Task: estimate the r²SCAN result for Al4 Cu1 Ir2 (space group No. 166).
Answer: d<sub>NN</sub>(Ir–Al) 2.48 Å and d<sub>NN</sub>(Cu–Al) 2.61 Å

Q: What does r²SCAN+rVV10 give for a self-trapped hole polaron in Au1 Ca2 Sb1 (space group No. 225) (remark: no self-trapped carrier was found)?
A: The energy gain upon self-trapping is 0.00 eV.

Q: What does r²SCAN give for GdNiO3 (space group Pnma)?
A: The d<sub>NN</sub>(Ni–O) is 1.93 Å and the d<sub>NN</sub>(Gd–O) is 2.29 Å.

Q: What does r²SCAN with HSE06 band edges give for N on O's site in Pb6B10O21 (space group P-1) (site 2i at 0.26 0.68 0.89, in the growth that favours it most) (remark: further charges may be stable)?
A: The formation energy (E<sub>F</sub> = E<sub>g</sub>/2) is 2.61 eV.

Q: What does r²SCAN give for a boron substitutional on aluminum paired with a scandium substitutional on aluminum in wurtzite aluminum nitride (space group No. 186)?
A: The (0/+) thermodynamic transition level above the valence band edge is 0.35 eV and the (−/0) thermodynamic transition level above the valence band edge is 4.90 eV.

Q: What does r²SCAN give for Cu1 O3 Y1 (space group No. 62)?
A: The calculated band-gap energy is 0.5 eV.

Q: What does HSE give for a hydrogen interstitial in rutile titanium dioxide (remark: sensitive to the host's soft mode)?
A: The (0/+) thermodynamic transition level above the valence band edge is 3.16 eV and the (0/+) thermodynamic transition level below the conduction band edge is 0.22 eV.

Q: What does r²SCAN give for the (110) surface of Nb3Ga2 (space group P4/mbm) (ending in Nb2Ga2 over Ga)?
A: The work function is 4.4 eV.

Q: What does HSE give for the (110) facet of melilite Sr<sub>2</sub>CoGe<sub>2</sub>O<sub>7</sub> (Sr termination above 2 O, from the bulk band edges)?
A: The E<sub>vac</sub> − E<sub>CBM</sub> is 1.5 eV.

Q: What does HSE give for Al on Mg's site in Mg4P6N12S (space group I-43m)?
A: The (−/+) thermodynamic transition level above the valence band edge is 5.25 eV, the (−/+) thermodynamic transition level below the conduction band edge is 1.10 eV, the (3−/−) thermodynamic transition level above the valence band edge is 6.25 eV and the (3−/−) thermodynamic transition level below the conduction band edge is 0.10 eV.

Q: What does r²SCAN give for Ir at infinite dilution in molybdenum mononitride (space group No. 194) (remark: it replaces Mo; with a chemical potential of 0.0 eV for the replaced atom)?
A: The dissolution energy from the elemental solute is 3.34 eV.

Q: What does r²SCAN with HSE06 band edges give for Sn on Bi's site in BaBiSbO6 (space group P-31c) (remark: further charges may be stable)?
A: The (−/0) thermodynamic transition level above the valence band edge is 1.72 eV and the (−/0) thermodynamic transition level below the conduction band edge is 1.64 eV.

Q: What does r²SCAN give for the (101) facet of As1 O1 Y1 Zn1 (space group No. 129) (As termination above ZnO, from the bulk band edges)?
A: The E<sub>vac</sub> − E<sub>CBM</sub> is 3.2 eV.

Task: estimate the r²SCAN+rVV10 with HSE06 band edges result for interstitial vanadium in vanadium(V) oxide (space group No. 62) (remark: further charges may be stable).
Answer: (4+/5+) thermodynamic transition level above the valence band edge 1.76 eV, (4+/5+) thermodynamic transition level below the conduction band edge 1.80 eV, (+/2+) thermodynamic transition level above the valence band edge 2.90 eV and (+/2+) thermodynamic transition level below the conduction band edge 0.66 eV

Task: estimate the r²SCAN+rVV10 result for Ba2 Rh2 Zn1 (space group No. 166).
Answer: calculated band-gap energy 0.0 eV

Q: What does r²SCAN with HSE06 band edges give for a vacant bismuth site in strontium bismuth niobate (space group No. 36)?
A: The number of unpaired spins in charge state +3 is 0.00, the number of unpaired spins in charge state +2 is 1, the number of unpaired spins in charge state +1 is 2 and the number of unpaired spins in charge state -3 is 0.00.

Task: estimate the r²SCAN with HSE06 band edges result for a ruthenium interstitial in bixbyite dysprosia (remark: further charges may be stable; 4f levels left out).
Answer: (3+/4+) thermodynamic transition level above the valence band edge 0.65 eV, (3+/4+) thermodynamic transition level below the conduction band edge 4.83 eV, (2+/3+) thermodynamic transition level above the valence band edge 1.48 eV, (2+/3+) thermodynamic transition level below the conduction band edge 4.00 eV, (+/2+) thermodynamic transition level above the valence band edge 3.56 eV and (+/2+) thermodynamic transition level below the conduction band edge 1.92 eV

Q: What does r²SCAN give for the (311) facet of rock-salt silver(I) fluoride (a half-occupied layer of Ag termination above F)?
A: The tensile surface stress τ averaged over in-plane directions is 0.3 N/m.

Task: estimate the r²SCAN+rVV10 with HSE06 band edges result for a phosphorus-on-indium antisite defect in As3 In4 P1 (space group No. 215) (remark: further charges may be stable).
Answer: (+/2+) thermodynamic transition level above the valence band edge 0.56 eV and (+/2+) thermodynamic transition level below the conduction band edge 0.09 eV

Task: estimate the r²SCAN+rVV10 result for Cu1 Mn1 Ni1 Te3 (space group No. 11).
Answer: calculated monolayer energy gap 0.00 eV

Q: What does r²SCAN with HSE06 band edges give for a vacant nitrogen site in Ba2 Li1 N4 Re1 (space group No. 11) (Wyckoff 2e, x = 0.37, y = 0.25, z = 0.03) (remark: further charges may be stable)?
A: The number of unpaired spins in charge state +1 is 0.00 and the number of unpaired spins in charge state 0 is 1.

Task: estimate the r²SCAN result for the (100) facet of tetragonal TiIr (a half-occupied layer of Ir termination above Ti).
Answer: tensile surface stress τ averaged over in-plane directions 3.0 N/m

Q: What does HSE give for interstitial nickel in Ni2 O7 Sc2 (space group No. 227)?
A: The (2+/3+) thermodynamic transition level above the valence band edge is 0.35 eV and the (2+/3+) thermodynamic transition level below the conduction band edge is 1.66 eV.

Task: estimate the r²SCAN with HSE06 band edges result for a barium-on-yttrium antisite defect in Ba1 O17 Si5 Y4 (space group No. 11) (4f site at (0.35, 0.66, 0.02)) (remark: further charges may be stable).
Answer: (−/0) thermodynamic transition level above the valence band edge 1.75 eV and (−/0) thermodynamic transition level below the conduction band edge 4.89 eV

Task: estimate the r²SCAN+rVV10 result for Ba2 Ir1 Ni1 (space group No. 160).
Answer: exfoliation energy per unit area 36.5 meV/Å^2, layer exfoliation energy (ΔE<sub>exf</sub>) 143 meV atom⁻¹, monolayer density of states at the Fermi level 0.53 per eV per atom, monolayer WF 2.79 eV and net magnetisation M of the isolated layer 0.56 μB per formula unit

Task: estimate the r²SCAN with HSE06 band edges result for a lithium substitutional on calcium in calcium acid pyrophosphate (space group No. 15) (in the growth limit that most favours this defect) (remark: further charges may be stable).
Answer: formation energy (charge 0, Fermi level at VBM) 1.13 eV and formation energy (charge -1, Fermi level at VBM) 3.67 eV

Q: What does r²SCAN+rVV10 give for the (110) facet of anti-Th3P4-type La<sub>4</sub>Bi<sub>3</sub> (a half-occupied layer of La termination above Bi)?
A: The tensile surface stress τ averaged over in-plane directions is 0.4 N/m.

Task: estimate the r²SCAN with HSE06 band edges result for Gd on In's site in In6TeO12 (space group R-3).
Answer: zero-phonon transition energy for electron capture by the q = +1 defect 2.21 eV, reorganization energy for electron capture by the q = +1 defect 0.93 eV, mean phonon energy of the q → q − 1 electron-capture transition with q = +1 49 meV, lower-bound estimate of the Huang–Rhys parameter S for electron trapping in charge state +1 19.1, classical energy barrier to non-radiative electron capture by the defect in charge state +1 0.44 eV and E<sub>em</sub> (radiative e⁻ capture, initial charge +1) 1.28 eV

Task: estimate the r²SCAN+rVV10 result for the (100) facet of iodic acid (space group No. 19) (O termination above H, I and O, from the bulk band edges).
Answer: E<sub>vac</sub> − E<sub>CBM</sub> 3.4 eV

Q: What does r²SCAN with HSE06 band edges give for an antimony substitutional on arsenic in orthorhombic arsenic(V) oxide (4a site at x = 0.12, y = 0.65, z = 0.9, in equilibrium with the competing phases the host would decompose into)?
A: The formation energy (charge 0, Fermi level at VBM) is 0.24 eV.

Task: estimate the r²SCAN+rVV10 result for Bi1 Pa1 Se4 (space group No. 10).
Answer: calculated lowest direct energy gap with spin–orbit effects 1.27 eV

Task: estimate the r²SCAN with HSE06 band edges result for Mg on Sc's site in Y5ScN6 (space group C2/m) (in the growth that favours it most).
Answer: formation energy (charge 0, Fermi level at VBM) 1.48 eV and formation energy (charge -1, Fermi level at VBM) 1.48 eV